| Compound | Symmetry | System | Functional | Result |
|---|---|---|---|---|
| ordered MgS0.25Se0.75(11-20) slab | P-6m2 | 4.5 Å film | DFT-r2SCAN | mean distance to the nearest neighbour 2.505 Å; distance between the film's outermost nuclei 2.677 Å; shortest distance between two atoms 2.421 Å |
| ordered W0.5Mo0.5Te2 | Pmmn | two-dimensional structure, 4 layers | rVV10 | mean distance to the nearest neighbour 2.765 Å; height between the outermost atoms 25.03 Å; mean spacing of the layers 7.124 Å |
| CaAg | - | (001) film, about 14 Å thick, with Zn for the outermost Ag | DFT-PBEsol | mean distance to the nearest neighbour 2.902 Å; height between the outermost atoms 11.38 Å; distance from a replaced site to the nearest atom of the rest of the film 2.656 Å |
| brookite TiO2(0 1 0) slab | Pbca | 4.6 Å film | DFT-PBE | mean distance to the nearest neighbour 1.829 Å; distance between the film's outermost nuclei 3.968 Å; shortest distance between two atoms 1.815 Å |
| ilmenite CdSnO3 | R-3 | (0001) surface, 10.0 Å film | DFT-PBEsol | mean distance to the nearest neighbour 2.080 Å; distance between the film's outermost nuclei 7.897 Å; shortest distance between two atoms 2.035 Å |
| HfAl | P-6m2 | (11-20) surface, 7.7 Å film | DFT-PBE | mean distance to the nearest neighbour 2.849 Å; distance between the film's outermost nuclei 5.912 Å; shortest distance between two atoms 2.724 Å |
| TaZrC2(11-20) slab | R-3m | 6.4 Å film | DFT-PBEsol | mean distance to the nearest neighbour 2.117 Å; distance between the film's outermost nuclei 4.739 Å; shortest distance between two atoms 2.043 Å |
| GaAuHf(11-20) slab | P-6m2 | 6.7 Å film | DFT-PBE | mean distance to the nearest neighbour 2.738 Å; distance between the film's outermost nuclei 5.063 Å; shortest distance between two atoms 2.647 Å |
| PdAuSn8 | C222 | (010) surface, 5.8 Å film | DFT-PBEsol | mean distance to the nearest neighbour 2.754 Å; distance between the film's outermost nuclei 2.751 Å; shortest distance between two atoms 2.744 Å |
| PbSe | - | (110) film, about 15 Å thick, with Sn for the outermost Pb | DFT (LDA) | mean distance to the nearest neighbour 2.908 Å; height between the outermost atoms 12.71 Å; distance from a replaced site to the nearest atom of the rest of the film 2.812 Å |
| 3R-MoSe2 | R3m | sheet, 1 layer | r2SCAN+D3(BJ) | mean distance to the nearest neighbour 2.528 Å; height between the outermost atoms 3.317 Å; lattice constant a 3.304 Å |
| TlCl(0 0 1) slab | Fm-3m | 16.3 Å film | DFT-PBE | mean distance to the nearest neighbour 3.142 Å; distance between the film's outermost nuclei 12.96 Å; shortest distance between two atoms 3.110 Å |